formula  space group  system  theory  result
tetragonal Sm2ZnIn intermetallic  P4/mmm  -  PET-OMat-S (machine-learned potential)  softest optical mode frequency at q = 0 (negative if unstable) 74.92 cm^-1
tetragonal MgAs2 (magnesium arsenide)  I4122  +3.6% shear strain between [110] and [001]  DFT (r2SCAN)  softest optical mode frequency at q = 0 (negative if unstable) 84.47 cm^-1; direction-averaged lattice contribution to the thermal conductivity at room temperature 6.761 W/m·K; phonon thermal conductivity κph in the plane normal to c at room temperature 5.806 W/m·K; lattice thermal conductivity in the c direction at room temperature 8.673 W/m·K; average lattice thermal conductivity of the isotopically pure crystal at room temperature 6.822 W/m·K
orthorhombic ScCoC2 (scandium cobalt carbide)  Amm2  -  hybrid DFT (HSE06)  softest optical mode frequency at q = 0 (negative if unstable) 213.2 cm^-1
Fr3CsBr4F4  Amm2  -  hybrid DFT (HSE06)  softest optical mode frequency at q = 0 (negative if unstable) 29.02 cm^-1
Ag2Al2STeSe2  C2  +1% biaxial strain in the (001) plane, other dimensions held  DFT (PBEsol)  softest optical mode frequency at q = 0 (negative if unstable) 29.78 cm^-1
B2PAs  Pmc21  -1.2% biaxial strain in the (001) plane  DFT (r2SCAN)  softest optical mode frequency at q = 0 (negative if unstable) 146.5 cm^-1
Nb4ZnC2S  P-6m2  -  SevenNet-0 (machine-learned potential)  softest optical mode frequency at q = 0 (negative if unstable) 46.02 cm^-1
rock-salt titanium nitride  Fm-3m  +1% biaxial strain in the (111) plane  MEAM (force field)  softest optical mode frequency at q = 0 (negative if unstable) 532.8 cm^-1